First-principles data

compound & space group & functional & result \\
\hline
Mg₂SiS₄ & No. 62 & r²SCAN & net spin moment 0.00 μB per atom \\
Y2CrO5 & Pnma & r2SCAN+U & signed distance to the hull of all other phases (positive above) 17 meV per atom \\
ScBe₂C₂ (scandium beryllium carbide) & No. 194 & r²SCAN & heat of formation -0.28 eV per atom \\
ThNb₄C₄ (thorium niobium carbide) & No. 87 & r²SCAN & heat of formation -0.64 eV per atom \\